Computed values

| Formula | Space group | Functional | Remark | Mixing enthalpy with respect to P2/m HfVS4 and P2/m ZrVS4 [meV atom⁻¹] |
|---|---|---|---|---|
| monoclinic HfZrV2S8 | C2/m | PET-OMat-S (machine-learned potential) | doubtful: it includes the strain energy of another functional's geometry | 0.034 |